DFT results

When Ba2IrO4 (I4/mmm) (-0.5% biaxial strain in the (110) plane) is calculated with r²SCAN, the strain perpendicular to the (110) plane is 0.377 %.

When stannite Ag2CdSe4Sn (biaxial ε_∥ = +1.5%, (110) plane) is calculated with r²SCAN, the strain perpendicular to the (110) plane is -1.526 %.

We ran r²SCAN on rutile O2Sn (biaxial ε_∥ = +2.4%, (110) plane) and found that its strain perpendicular to the (110) plane is -0.890 %.

We ran HSE on CuInTe2 (I-42d) (-1.5% biaxial strain in the (110) plane) and found that its strain perpendicular to the (110) plane is 1.152 %.

When SrHgIn2Ge (I4mm) (-2.4% biaxial strain in the (110) plane) is calculated with GGA-PBEsol, the strain perpendicular to the (110) plane is 2.859 %.

We ran r²SCAN on FeMn3Ni2 (P4/mmm) (biaxial ε_∥ = +1.5%, (110) plane) and found that its strain perpendicular to the (110) plane is 1.373 %.

We ran r²SCAN on Br4I2K2LiSc (I4/m) (biaxial ε_∥ = +1.5%, (110) plane) and found that its strain perpendicular to the (110) plane is -1.184 %.

We ran HSE on AgAs2Ga3Se2 (P-4m2) (biaxial ε_∥ = -1.2%, (110) plane) and found that its strain perpendicular to the (110) plane is 1.264 %.

We ran r²SCAN on AgCa10Cu (I4/mmm) (biaxial ε_∥ = -1.2%, (110) plane) and found that its strain perpendicular to the (110) plane is 0.666 %.

We ran HSE on LiIn2SbTe2 (I-4m2) (-0.75% biaxial strain in the (110) plane) and found that its strain perpendicular to the (110) plane is 0.776 %.

When litharge (OPb) (biaxial ε_∥ = -1.5%, (110) plane) is calculated with r2SCAN+rVV10, the strain perpendicular to the (110) plane is 0.330 %.